Task: estimate the PBEsol on rescaled r2SCAN geometries result for F trapped at a vacancy of N in ZrN (Fm-3m) (F next to 6 Zr, including the vacancy's formation, F taken from HF with release of H2, removed N referred to the pure element) (remark: not checked against measurements).
Answer: solution energy without ZPE correction 3.17 eV and E_sol incl. r2SCAN ZPE 3.10 eV

Task: estimate the PBEsol on rescaled r2SCAN geometries result for interstitial N in IrSi (Pnma) (lowest-energy site, N coordinated by 1 Si and 3 Ir, relative to gas-phase N2) (remark: not checked against measurements).
Answer: solution energy without ZPE correction 1.65 eV and E_sol incl. r2SCAN ZPE 1.69 eV